crystal	system	theory	remark	ΔEB(Ga 1s, initial state) with respect to the pristine-film Ga average [eV]	initial-state Ga 1s core-level binding energy shift relative to the same atom in the defect-free structure [eV]
a-GaZnO (Ga:Zn = 1:5)	Ga atom (bonded to 4 O; 3.93 Å from the defect) at an O vacancy holding one H (charge -1; as H on metal; the missing O was bonded to 4 Zn; nearest metals Zn at 1.9 Å, Zn at 2.0 Å, Zn at 2.1 Å, Zn at 2.2 Å and Zn at 3.4 Å)	DFT-r2SCAN	not checked against measurements; a learned potential made the glass; it may ionize in a larger cell; metals trap two of the electrons, and in HSE06 such forms are almost never as stable as charge +1; without the cell's charged background, about 0.2 eV higher per unit of positive charge; with the core hole its sign may differ	-0.08	0.03
a-InGaO (In:Ga = 1:5)	Ga atom (bonded to 4 O; 3.64 Å from the defect) at an O vacancy holding one H (charge -1; as H on metal; the missing O was bonded to 1 In and 2 Ga; nearest metals Ga at 1.3 Å, Ga at 2.0 Å, In at 2.2 Å, Ga at 3.5 Å and Ga at 3.6 Å)	DFT-r2SCAN	not checked against measurements; a learned potential made the glass; metals trap two of the electrons, and in HSE06 such forms are almost never as stable as charge +1; without the cell's charged background, about 0.2 eV higher per unit of positive charge; with the core hole its sign may differ	-0.05	-0.07
non-crystalline Ga2O3	Ga atom (bonded to 5 O; 3.79 Å from the defect) at interstitial H (charge -1; as H on metal; nearest metals Ga at 1.6 Å, Ga at 2.8 Å, Ga at 2.9 Å, Ga at 3.0 Å and Ga at 3.2 Å)	DFT-r2SCAN	not checked against measurements; a learned potential made the glass; usually not the lowest form at this charge; without the cell's charged background, about 0.2 eV higher per unit of positive charge; with the core hole its sign may differ	-0.16	-0.24
amorphous phase of In-Ga-Zn-O with 2:3:1 cation stoichiometry	Ga atom (bonded to 4 O; 3.74 Å from the defect) at an O vacancy (charge +2; the missing O was bonded to 1 In and 2 Ga; nearest metals Ga at 2.0 Å, In at 2.0 Å, Ga at 3.0 Å, Ga at 3.1 Å and Ga at 3.5 Å)	DFT-r2SCAN	not checked against measurements; a learned potential made the glass; without the cell's charged background, about 0.2 eV higher per unit of positive charge; with the core hole its sign may differ	0.60	0.50
amorphous phase of In-Ga-Zn-O with 3:2:1 cation stoichiometry	Ga atom (bonded to 4 O; 3.26 Å from the defect) at an O vacancy holding two H (charge 0; as two H on metals; the missing O was bonded to 2 In, 1 Ga and 1 Zn; nearest metals Zn at 1.7 Å, Ga at 2.0 Å, In at 2.8 Å, In at 2.8 Å and In at 3.2 Å)	DFT-r2SCAN	not checked against measurements; a learned potential made the glass; includes a lasting rearrangement of the glass; with the core hole its sign may differ	-0.04	-0.38
amorphous Ga-Zn oxide (Ga:Zn = 5:1)	Ga atom (bonded to 4 O; 3.96 Å from the defect) at interstitial H (charge -1; as H on metal; nearest metals Ga at 1.7 Å, Zn at 1.7 Å, Ga at 3.0 Å, Ga at 3.1 Å and Ga at 3.2 Å)	DFT-r2SCAN	not checked against measurements; a learned potential made the glass; usually not the lowest form at this charge; includes a lasting rearrangement of the glass; without the cell's charged background, about 0.2 eV higher per unit of positive charge; with the core hole its sign may differ	0.05	0.03
amorphous In-Ga-Zn oxide (In:Ga:Zn = 1:1:4)	Ga atom (bonded to 4 O; 2.94 Å from the defect) at an O vacancy (charge +2; the missing O was bonded to 1 Ga and 2 Zn; nearest metals Zn at 2.1 Å, Zn at 2.3 Å, Ga at 2.9 Å, Zn at 3.1 Å and Zn at 3.2 Å)	DFT-r2SCAN	not checked against measurements; a learned potential made the glass; without the cell's charged background, about 0.2 eV higher per unit of positive charge; with the core hole its sign may differ	0.78	0.61
a-InGaO (In:Ga = 3:1)	Ga atom (bonded to 4 O; to 5 O without the defect; 3.69 Å from the defect) at interstitial H (charge -1; as H on metal; nearest metals In at 1.8 Å, Ga at 2.1 Å, In at 2.7 Å, In at 2.9 Å and In at 3.3 Å)	DFT-r2SCAN	not checked against measurements; a learned potential made the glass; usually not the lowest form at this charge; without the cell's charged background, about 0.2 eV higher per unit of positive charge; with the core hole its sign may differ	0.11	0.09